DFT results

When Hf4CoSi (I422) is calculated with MACE-MPA-0 (machine-learned potential) (remark: without LO-TO splitting), the highest optical phonon frequency at Γ is 277 1/cm.

We ran PET-OMAD-S (machine-learned potential) on monoclinic Sc2AlN3 (P2/m, no. 10) (remark: without LO-TO splitting) and found that its highest optical phonon frequency at Γ is 735 1/cm.

We ran r2SCAN on rhombohedral AlGa4P4Sb (R3m, no. 160) (remark: without LO-TO splitting) and found that its highest optical phonon frequency at Γ is 417 1/cm.

We ran PBEsol on tetragonal Ti2PdCoZn2In2 (P-4m2, no. 115) (remark: without LO-TO splitting) and found that its highest optical phonon frequency at Γ is 269 1/cm.

When rhombohedral RhCu2Al4 (R-3m, no. 166) is calculated with PBEsol (remark: without LO-TO splitting), the highest optical phonon frequency at Γ is 353 1/cm.

We ran HSE06 on tetragonal PtPdSn4 (P4/mmm, no. 123) (remark: without LO-TO splitting) and found that its highest optical phonon frequency at Γ is 169 1/cm.

When Sb4Se4I3Cl (Cm) is calculated with PET-OMat-S+D3(BJ) (machine-learned potential) (remark: without LO-TO splitting), the highest optical phonon frequency at Γ is 209 1/cm.

When cubic Ti2WPt (Fm-3m, no. 225) is calculated with HSE06 (remark: without LO-TO splitting), the highest optical phonon frequency at Γ is 285 1/cm.